Calculated properties

r²SCAN+rVV10 run on α-AlF3(01-12) with one added AlF3 unit, reaction Al* + 3 F* + CH3SH(g) → AlF2(SCH3)(g) + HF(g) at the added Al atom (originally bonded to 5 F), 1.92 nm² cell (remark: this method missed its lab check on which materials etch) finished: overall reaction energy per atom removed = 4.23 eV
ωB97M-V//r²SCAN+rVV10 run on surface-fluorinated α-Al2O3(0001), 15.3 F nm⁻², reaction Al* + 3 F* + Zn(C2H5)2(g) → Al vacancy + AlF2(C2H5)(g) + ZnF(C2H5)(g) at a top Al atom (originally bonded to 3 O and 3 F), A = 1.37 nm² per surface cell (remark: r2SCAN+rVV10 missed its lab check on which materials etch) finished: overall reaction energy per atom removed = 5.20 eV
RPBE//r²SCAN+rVV10 run on HfF4 (100) surface, reaction Hf* + 4 F* + 2 CO(g) → Hf vacancy + HfF4(CO)2(g) at a top Hf atom (originally bonded to 6 F), A = 1.52 nm² per surface cell (remark: not checked against measurements) finished: overall reaction energy per atom removed = 0.65 eV
RPBE//r²SCAN+rVV10 run on NiCl2 (10-14) surface, reaction Ni* + 2 Cl* + 2 N2H4(g) → Ni vacancy + NiCl2(N2H4)2(g) at a top Ni atom (originally bonded to 5 Cl), A = 1.44 nm² per surface cell (remark: not checked against measurements; another spin state is close in energy) finished: overall reaction energy per atom removed = -0.68 eV
r²SCAN+rVV10 run on InF3 bulk phase [R-3c], etch reaction InF3(s) + 2 HI(g) → InFI2(g) + 2 HF(g) finished: overall reaction energy per atom removed = 1.66 eV
ωB97M-V//r²SCAN+rVV10 run on ZnF2 bulk phase [P42/mnm], etch reaction ZnF2(s) + H2(g) → ZnHF(g) + HF(g) (remark: only r2SCAN+rVV10 has a lab check's verdict) finished: overall reaction energy per atom removed = 2.90 eV
RPBE//r²SCAN+rVV10 run on bulk ScF3 [Pm-3m], etch reaction ScF3(s) + 2 NH3(g) → ScF3(NH3)2(g) (remark: only r2SCAN+rVV10 has a lab check's verdict) finished: overall reaction energy per atom removed = 0.52 eV
ωB97M-V//r²SCAN+rVV10 run on LaF3 (0001) surface, reaction La* + 3 F* + 2 Al(CH3)3(g) → La vacancy + LaF(CH3)2(g) + 2 AlF(CH3)2(g) at a top La atom (originally bonded to 9 F), A = 1.33 nm² per surface cell (remark: r2SCAN+rVV10 missed its lab check on which materials etch) finished: overall reaction energy per atom removed = 7.96 eV